Relaxed structures from a DFT study of Ga on Si's site at the perfect 60° dislocation in Si (Fd-3m)

They can include metastable forms and reference structures, such as a clean host or a free molecule. Learned potentials proposed many of the starting structures, and made any amorphous part.

The defect in the dipole's cell (GaSi575, charge -1), relaxed in r2SCAN:
576
Lattice="18.2425 -18.9558 -1.0481 21.6862 18.9558 0.6063 0 0 15.3992" pbc="T T T"
Si 23.824 -0.404 -0.182
Si 25.961 0.445 -0.193
Si 17.627 -2.763 -0.061
Si 19.82 -16.203 0.008
Si 22.106 -15.404 0.021
Si 22.26 -5.926 0.049
Si 15.478 -3.599 0.007
Si 22.107 -3.56 -0.034
Si 24.315 -2.74 -0.015
Si 15.48 -15.434 0.064
Si 15.635 -13.082 0.133
Si 22.273 -13.035 0.07
Si 17.841 -12.251 0.087
Si 24.547 -12.272 0.111
Si 17.889 -9.892 0.105
Si 24.594 -9.877 0.108
Si 20.1 -9.087 0.081
Si 13.5 -6.833 0.144
Si 20.049 -6.723 0.05
Si 26.844 -6.65 0.122
Si 15.641 -5.951 0.086
Si 29.096 -3.305 0.14
Si 11.299 -3.18 0.142
Si 13.54 -9.151 0.173
Si 26.85 -9.076 0.167
Si 29.097 -5.759 0.185
Si 11.341 -9.88 0.341
Si 31.538 -2.634 0.349
Si 10.894 -0.931 0.33
Si 32.227 -0.324 0.443
Si 9.126 -6.142 0.481
Si 38.792 -0.43 0.509
Si 34.502 0.398 0.513
Si 6.912 -6.783 0.603
Si 9.143 -3.857 0.586
Si 34.946 2.733 0.726
Si 4.994 -2.74 0.754
Si 30.792 3.843 0.895
Si 33.023 6.77 0.878
Si 5.438 -0.408 0.967
Si 7.712 0.312 1.037
Si 1.143 0.409 0.971
Si 30.808 6.129 1
Si 8.403 2.62 1.132
Si 28.596 9.866 1.14
Si 29.044 0.918 1.15
Si 28.637 3.166 1.339
Si 10.845 3.29 1.341
Si 10.846 5.745 1.296
Si 26.433 6.82 1.336
Si 13.095 9.063 1.314
Si 26.396 9.139 1.308
Si 24.305 13.081 1.348
Si 17.689 5.898 1.433
Si 24.29 5.94 1.395
Si 13.099 6.635 1.359
Si 19.895 6.684 1.434
Ga 19.834 9.069 1.402
Si 15.353 9.857 1.373
Si 22.066 9.889 1.372
Si 22.113 12.234 1.393
Si 15.394 12.253 1.37
Si 17.671 13.011 1.411
Si 24.465 15.426 1.417
Si 15.619 2.714 1.495
Si 22.309 2.746 1.542
Si 17.82 3.54 1.514
Si 24.456 3.587 1.474
Si 17.83 15.38 1.46
Si 20.116 16.182 1.473
Si 13.974 -0.464 1.675
Si 20.54 -0.413 1.727
Si 16.111 0.38 1.663
Si 22.717 0.405 1.734
Si 27.183 -0.292 1.755
Si 18.755 -15.401 1.944
Si 18.757 -3.569 1.88
Si 25.545 -3.499 1.943
Si 14.374 -2.813 1.927
Si 20.941 -2.761 1.869
Si 16.518 -16.24 1.967
Si 18.928 -13.041 2.001
Si 21.167 -12.239 1.996
Si 21.219 -9.871 2.005
Si 16.795 -9.099 2.036
Si 23.457 -9.081 2.022
Si 16.738 -6.745 2.012
Si 23.42 -6.701 1.985
Si 18.922 -5.929 1.967
Si 25.655 -5.884 2.022
Si 12.363 -3.91 2.047
Si 27.785 -2.607 2
Si 14.575 -12.262 2.066
Si 14.611 -9.926 2.094
Si 27.975 -9.922 2.11
Si 30.231 -6.621 2.135
Si 12.434 -6.192 2.122
Si 32.522 -5.883 2.242
Si 10.236 -9.163 2.305
Si 32.639 -3.496 2.281
Si 34.987 -2.763 2.345
Si 31.167 0.713 2.264
Si 10.229 -6.863 2.366
Si 35.498 -0.432 2.434
Si 8.125 -2.951 2.547
Si 37.768 0.379 2.453
Si 5.863 -5.964 2.552
Si 5.938 -3.637 2.647
Si 33.954 3.615 2.668
Si 10.847 -0.898 2.776
Si 31.75 2.938 2.76
Si 34.054 5.945 2.773
Si 2.187 -0.401 2.897
Si 4.476 0.404 2.936
Si 8.569 -0.67 2.958
Si 4.952 2.741 2.994
Si 29.714 6.829 2.976
Si 29.698 9.132 3.036
Si 7.299 3.464 3.059
Si 7.42 5.855 3.092
Si 27.547 6.052 3.242
Si 9.71 6.598 3.197
Si 11.963 9.9 3.22
Si 25.317 9.933 3.236
Si 12.152 2.625 3.322
Si 14.295 5.88 3.305
Si 16.529 6.698 3.338
Si 23.181 6.734 3.316
Si 16.483 9.082 3.323
Si 23.147 9.093 3.282
Si 18.709 9.866 3.341
Si 18.763 12.222 3.349
Si 25.344 12.26 3.256
Si 21.009 13.02 3.324
Si 25.556 2.799 3.417
Si 14.399 3.495 3.383
Si 27.643 3.726 3.371
Si 21.003 5.898 3.355
Si 21.186 15.38 3.387
Si 23.43 16.218 3.369
Si 12.691 0.305 3.502
Si 18.994 2.747 3.459
Si 21.183 3.549 3.457
Si 17.223 -0.426 3.631
Si 19.385 0.401 3.623
Si 23.927 -0.392 3.683
Si 26.092 0.491 3.683
Si 22.11 -3.554 3.815
Si 17.635 -2.768 3.796
Si 24.326 -2.739 3.837
Si 19.82 -16.199 3.859
Si 15.464 -15.432 3.9
Si 22.102 -15.396 3.87
Si 22.271 -13.03 3.919
Si 17.839 -12.252 3.934
Si 20.1 -9.085 3.929
Si 20.05 -6.72 3.896
Si 15.64 -5.958 3.942
Si 22.263 -5.922 3.896
Si 15.489 -3.604 3.852
Si 11.222 -2.999 3.856
Si 15.629 -13.078 3.971
Si 24.544 -12.268 3.958
Si 17.889 -9.892 3.953
Si 24.592 -9.875 3.956
Si 26.847 -9.077 4.015
Si 13.512 -6.873 4.049
Si 26.839 -6.651 3.97
Si 29.09 -5.763 4.03
Si 29.08 -3.312 3.981
Si 13.544 -9.183 4.053
Si 11.338 -9.904 4.197
Si 31.505 -2.639 4.187
Si 32.057 -0.302 4.205
Si 9.137 -6.097 4.319
Si 34.402 0.41 4.322
Si 6.924 -6.756 4.445
Si 9.137 -3.798 4.411
Si 38.803 -0.433 4.365
Si 5.013 -2.749 4.62
Si 34.921 2.735 4.559
Si 33.013 6.743 4.735
Si 1.131 0.416 4.816
Si 30.8 3.785 4.77
Si 5.534 -0.425 4.857
Si 30.799 6.084 4.862
Si 7.879 0.288 4.975
Si 8.433 2.624 4.993
Si 28.608 9.891 4.988
Si 26.422 6.86 5.132
Si 26.405 9.171 5.133
Si 10.858 3.297 5.2
Si 10.849 5.747 5.15
Si 24.291 5.948 5.233
Si 13.099 6.636 5.209
Si 13.08 9.062 5.171
Si 15.331 9.857 5.227
Si 22.043 9.872 5.216
Si 22.094 12.234 5.242
Si 15.392 12.251 5.225
Si 24.305 13.06 5.207
Si 15.615 2.727 5.342
Si 28.714 2.986 5.324
Si 24.447 3.591 5.329
Si 17.677 5.912 5.28
Si 19.89 6.713 5.275
Si 19.821 9.082 5.253
Si 17.664 13.028 5.264
Si 17.829 15.389 5.318
Si 24.47 15.415 5.279
Si 20.115 16.182 5.321
Si 22.305 2.743 5.389
Si 17.83 3.544 5.364
Si 13.846 -0.502 5.497
Si 16.012 0.378 5.498
Si 20.552 -0.414 5.557
Si 22.719 0.404 5.554
Si 18.762 -3.572 5.734
Si 20.944 -2.761 5.719
Si 27.246 -0.319 5.678
Si 16.503 -16.234 5.81
Si 18.747 -15.404 5.793
Si 21.163 -12.242 5.847
Si 23.416 -6.706 5.836
Si 18.93 -5.93 5.818
Si 12.293 -3.738 5.81
Si 25.54 -3.509 5.796
Si 14.38 -2.811 5.764
Si 18.923 -13.043 5.851
Si 14.593 -12.276 5.922
Si 21.215 -9.874 5.856
Si 16.801 -9.096 5.886
Si 23.453 -9.086 5.872
Si 16.747 -6.742 5.862
Si 12.388 -6.063 5.939
Si 25.65 -5.892 5.875
Si 27.787 -2.638 5.858
Si 14.63 -9.95 5.954
Si 27.969 -9.917 5.962
Si 30.227 -6.613 5.985
Si 10.244 -9.145 6.147
Si 32.517 -5.87 6.088
Si 32.636 -3.478 6.122
Si 10.222 -6.842 6.206
Si 34.982 -2.748 6.191
Si 35.457 -0.413 6.247
Si 31.369 0.657 6.222
Si 37.748 0.385 6.284
Si 5.88 -5.959 6.407
Si 8.185 -2.951 6.42
Si 29.09 0.885 6.405
Si 5.981 -3.629 6.511
Si 33.998 3.625 6.532
Si 31.812 2.938 6.633
Si 34.072 5.951 6.628
Si 2.167 -0.397 6.727
Si 4.436 0.415 6.746
Si 4.95 2.746 6.835
Si 29.706 6.849 6.815
Si 8.769 -0.727 6.915
Si 7.298 3.478 6.9
Si 7.418 5.865 6.938
Si 29.707 9.15 6.879
Si 9.707 6.604 7.045
Si 27.572 3.894 7.135
Si 27.5 6.176 7.058
Si 23.137 9.087 7.138
Si 11.955 9.906 7.073
Si 25.325 9.91 7.085
Si 25.36 12.247 7.113
Si 12.155 2.594 7.181
Si 14.396 3.485 7.237
Si 14.285 5.871 7.157
Si 21.011 5.919 7.208
Si 16.52 6.689 7.193
Si 23.197 6.733 7.167
Si 16.479 9.069 7.157
Si 18.722 9.853 7.18
Si 18.766 12.224 7.184
Si 21.007 13.022 7.177
Si 21.179 15.383 7.236
Si 23.416 16.222 7.212
Si 18.998 2.75 7.31
Si 25.559 2.796 7.254
Si 21.183 3.557 7.3
Si 17.223 -0.418 7.446
Si 12.754 0.279 7.426
Si 23.825 -0.405 7.52
Si 19.399 0.402 7.453
Si 25.961 0.445 7.507
Si 17.629 -2.76 7.639
Si 19.819 -16.203 7.707
Si 22.105 -15.404 7.72
Si 20.049 -6.723 7.75
Si 22.26 -5.926 7.748
Si 15.479 -3.597 7.707
Si 22.107 -3.56 7.666
Si 24.316 -2.741 7.687
Si 15.48 -15.432 7.764
Si 15.635 -13.081 7.833
Si 22.272 -13.036 7.77
Si 17.841 -12.25 7.787
Si 24.545 -12.272 7.81
Si 17.89 -9.891 7.805
Si 24.589 -9.877 7.807
Si 20.1 -9.086 7.781
Si 13.501 -6.832 7.844
Si 26.841 -6.65 7.821
Si 15.642 -5.95 7.786
Si 29.093 -3.303 7.839
Si 11.299 -3.179 7.842
Si 13.544 -9.15 7.873
Si 26.843 -9.076 7.866
Si 29.094 -5.758 7.885
Si 11.346 -9.88 8.041
Si 31.535 -2.631 8.048
Si 10.893 -0.93 8.03
Si 32.227 -0.321 8.143
Si 9.127 -6.142 8.181
Si 38.791 -0.427 8.209
Si 34.5 0.406 8.213
Si 6.912 -6.783 8.303
Si 9.144 -3.857 8.286
Si 34.946 2.739 8.426
Si 4.988 -2.749 8.454
Si 30.793 3.843 8.594
Si 33.024 6.77 8.578
Si 5.433 -0.413 8.667
Si 7.708 0.309 8.737
Si 1.143 0.41 8.671
Si 30.809 6.129 8.699
Si 29.045 0.917 8.85
Si 8.4 2.618 8.832
Si 28.597 9.866 8.839
Si 28.638 3.165 9.038
Si 10.844 3.289 9.041
Si 10.842 5.743 8.995
Si 26.436 6.819 9.036
Si 13.085 9.061 9.014
Si 26.396 9.138 9.007
Si 24.299 13.065 9.047
Si 17.678 5.915 9.132
Si 24.292 5.939 9.094
Si 13.095 6.635 9.059
Si 19.891 6.711 9.131
Si 19.833 9.075 9.1
Si 15.344 9.86 9.073
Si 22.047 9.875 9.074
Si 22.092 12.235 9.094
Si 15.39 12.256 9.07
Si 17.665 13.02 9.111
Si 24.455 15.416 9.116
Si 15.626 2.727 9.195
Si 22.309 2.749 9.241
Si 17.834 3.549 9.214
Si 24.459 3.586 9.174
Si 17.827 15.39 9.16
Si 20.115 16.186 9.173
Si 13.978 -0.456 9.374
Si 20.541 -0.412 9.427
Si 16.116 0.39 9.363
Si 22.717 0.406 9.434
Si 27.184 -0.292 9.455
Si 18.755 -15.4 9.644
Si 18.758 -3.568 9.58
Si 25.545 -3.501 9.643
Si 14.378 -2.807 9.626
Si 20.942 -2.76 9.569
Si 16.518 -16.238 9.667
Si 18.927 -13.04 9.701
Si 21.166 -12.239 9.696
Si 21.218 -9.871 9.706
Si 16.796 -9.098 9.736
Si 23.455 -9.082 9.723
Si 16.739 -6.744 9.712
Si 23.42 -6.702 9.685
Si 18.923 -5.928 9.667
Si 25.654 -5.885 9.722
Si 12.365 -3.906 9.746
Si 27.785 -2.607 9.7
Si 14.575 -12.262 9.766
Si 14.613 -9.925 9.795
Si 27.968 -9.922 9.807
Si 30.227 -6.62 9.833
Si 12.436 -6.189 9.822
Si 32.518 -5.88 9.943
Si 10.24 -9.162 10.002
Si 32.637 -3.493 9.979
Si 34.983 -2.754 10.042
Si 31.167 0.714 9.965
Si 10.231 -6.862 10.065
Si 35.496 -0.425 10.132
Si 8.124 -2.952 10.246
Si 37.768 0.381 10.153
Si 5.863 -5.965 10.251
Si 5.937 -3.638 10.347
Si 33.954 3.617 10.37
Si 10.847 -0.897 10.475
Si 31.75 2.938 10.461
Si 34.055 5.946 10.474
Si 2.187 -0.401 10.596
Si 4.476 0.403 10.635
Si 8.568 -0.67 10.657
Si 4.951 2.741 10.693
Si 29.715 6.828 10.674
Si 29.703 9.131 10.732
Si 7.298 3.463 10.759
Si 7.419 5.855 10.792
Si 27.548 6.051 10.942
Si 9.708 6.597 10.896
Si 11.954 9.901 10.916
Si 25.307 9.934 10.926
Si 12.152 2.625 11.022
Si 14.289 5.879 11.006
Si 16.524 6.694 11.046
Si 23.189 6.73 11.02
Si 16.482 9.074 11.009
Si 23.132 9.085 10.998
Si 18.725 9.856 11.02
Si 18.769 12.227 11.035
Si 25.342 12.261 10.959
Si 21.012 13.025 11.032
Si 25.557 2.799 11.117
Si 14.399 3.496 11.084
Si 21.178 3.56 11.147
Si 27.644 3.725 11.07
Si 21.004 5.92 11.068
Si 21.186 15.386 11.088
Si 23.43 16.217 11.071
Si 12.691 0.306 11.202
Si 18.995 2.75 11.163
Si 17.224 -0.423 11.33
Si 19.387 0.402 11.323
Si 23.929 -0.395 11.38
Si 26.093 0.49 11.383
Si 22.111 -3.555 11.515
Si 17.636 -2.766 11.495
Si 24.327 -2.742 11.536
Si 19.82 -16.199 11.558
Si 15.464 -15.432 11.6
Si 22.102 -15.396 11.569
Si 22.271 -13.03 11.618
Si 17.839 -12.253 11.634
Si 20.1 -9.086 11.629
Si 20.05 -6.72 11.596
Si 15.641 -5.956 11.641
Si 22.263 -5.923 11.596
Si 15.49 -3.601 11.552
Si 11.222 -2.998 11.556
Si 15.629 -13.078 11.671
Si 24.544 -12.268 11.658
Si 17.889 -9.892 11.654
Si 24.592 -9.875 11.656
Si 26.848 -9.077 11.715
Si 13.513 -6.872 11.749
Si 26.839 -6.652 11.67
Si 29.09 -5.763 11.731
Si 29.08 -3.312 11.68
Si 13.544 -9.183 11.753
Si 11.338 -9.904 11.896
Si 31.505 -2.64 11.888
Si 32.057 -0.303 11.905
Si 9.137 -6.096 12.018
Si 34.402 0.41 12.023
Si 6.924 -6.756 12.144
Si 9.137 -3.798 12.11
Si 38.803 -0.433 12.064
Si 5.013 -2.75 12.321
Si 34.921 2.735 12.26
Si 33.013 6.744 12.436
Si 1.131 0.416 12.515
Si 30.8 3.785 12.47
Si 5.534 -0.425 12.557
Si 30.799 6.084 12.562
Si 7.878 0.288 12.674
Si 8.433 2.624 12.692
Si 28.607 9.891 12.679
Si 10.849 5.748 12.849
Si 26.422 6.859 12.831
Si 26.404 9.17 12.823
Si 10.858 3.297 12.899
Si 24.291 5.947 12.944
Si 13.1 6.637 12.911
Si 13.08 9.063 12.857
Si 15.33 9.857 12.922
Si 22.043 9.872 12.935
Si 22.093 12.234 12.95
Si 15.392 12.252 12.92
Si 24.304 13.06 12.911
Si 15.615 2.727 13.043
Si 28.714 2.986 13.025
Si 24.447 3.591 13.028
Si 17.677 5.913 12.988
Si 19.89 6.713 12.993
Si 19.821 9.081 12.951
Si 17.665 13.027 12.96
Si 17.829 15.388 13.004
Si 24.47 15.415 12.981
Si 20.115 16.183 13.022
Si 22.305 2.743 13.081
Si 17.83 3.544 13.067
Si 13.846 -0.502 13.197
Si 16.012 0.378 13.198
Si 22.719 0.404 13.246
Si 20.553 -0.415 13.257
Si 18.762 -3.572 13.433
Si 20.944 -2.762 13.418
Si 27.246 -0.319 13.378
Si 16.504 -16.235 13.51
Si 18.747 -15.404 13.493
Si 21.164 -12.242 13.547
Si 23.416 -6.706 13.536
Si 18.93 -5.931 13.518
Si 12.293 -3.739 13.509
Si 25.541 -3.509 13.496
Si 14.379 -2.811 13.464
Si 18.923 -13.044 13.551
Si 14.592 -12.276 13.622
Si 21.216 -9.874 13.556
Si 16.801 -9.096 13.586
Si 23.454 -9.086 13.572
Si 16.747 -6.742 13.562
Si 12.387 -6.064 13.638
Si 25.652 -5.892 13.575
Si 27.788 -2.638 13.559
Si 14.629 -9.95 13.654
Si 27.976 -9.917 13.66
Si 30.231 -6.614 13.683
Si 10.24 -9.145 13.845
Si 32.52 -5.873 13.789
Si 32.639 -3.481 13.821
Si 10.221 -6.842 13.905
Si 34.986 -2.757 13.888
Si 35.459 -0.42 13.945
Si 31.368 0.656 13.922
Si 37.748 0.383 13.984
Si 5.881 -5.958 14.106
Si 8.186 -2.95 14.119
Si 29.09 0.885 14.105
Si 5.983 -3.628 14.211
Si 33.998 3.624 14.233
Si 31.811 2.938 14.334
Si 34.072 5.95 14.329
Si 2.167 -0.397 14.426
Si 4.437 0.416 14.445
Si 4.951 2.747 14.534
Si 29.705 6.85 14.514
Si 8.77 -0.727 14.615
Si 7.299 3.479 14.599
Si 7.42 5.866 14.637
Si 29.701 9.15 14.576
Si 9.71 6.604 14.745
Si 27.571 3.895 14.834
Si 27.499 6.177 14.758
Si 16.479 9.077 14.842
Si 11.964 9.905 14.77
Si 25.335 9.908 14.776
Si 25.362 12.247 14.815
Si 12.154 2.593 14.88
Si 14.394 3.484 14.938
Si 14.291 5.872 14.858
Si 21.011 5.899 14.922
Si 16.524 6.694 14.901
Si 23.19 6.737 14.871
Si 23.154 9.095 14.853
Si 18.705 9.859 14.861
Si 18.76 12.215 14.871
Si 21.003 13.017 14.885
Si 21.179 15.377 14.935
Si 23.415 16.222 14.913
Si 18.998 2.747 15.013
Si 25.558 2.796 14.955
Si 21.187 3.547 14.991
Si 17.222 -0.421 15.146
Si 12.754 0.278 15.126
Si 19.398 0.4 15.153
